r²SCAN run on BaIrSn3 [I4mm] finished: E_f = -0.58 eV per atom